Calculated properties

Q: What does PBEsol give for a neutral vacancy on the bismuth sublattice in bismuth oxyselenide (space group No. 139) (25-atom cell) (remark: doubtful: the moment doesn't fit the electron count, so bands are partly filled on this k-mesh)?
A: The total spin magnetic moment of the cell is 1.445 μ_B and the largest single-site spin moment (m_max) is 0.159 μ_B.

Q: What does r2SCAN give for a substitutional copper impurity at the zinc site in ordered Mg0.75Zn0.25O (space group No. 10) (1 in 4)?
A: The total spin magnetic moment of the cell is 1 μ_B and the largest single-site spin moment (m_max) is 0.661 μ_B.

Task: estimate the HSE06 result for a substitutional fluorine impurity at the oxygen site (4-fold site) in Sr2ZrRuO6 (strontium zirconium ruthenium oxide) (space group No. 87) (8.33% F).
Answer: total spin magnetic moment of the cell 3 μ_B and largest single-site spin moment (m_max) 1.534 μ_B

Q: What does LDA give for a substitutional arsenic impurity at the sulfur site (site 1 of 2) in a sheet of Hf3S5Se (20% As) (remark: doubtful)?
A: The total spin magnetic moment of the cell is 0.356 μ_B and the largest single-site spin moment (m_max) is 0.157 μ_B.